Computed values

single oxygen vacancy with an added NH unit near the amorphous HfO₂/amorphous In₂O₃ heterointerface, 1.3 Å into the amorphous In2O3 from interface 1
functional: TASK
remark: one site in one model; the glass itself may hold the carrier; the passivant doesn't stay bonded at the defect; the defect moves or rebonds away from this site; includes a wider rearrangement of the stack; an unsure charge correction; its depth differs with its charge; the same calculation in HSE06 missed its lab check
Fermi level above the amorphous In₂O₃ VBM at which charge states +6 and +5 have equal formation energy: 1.14 eV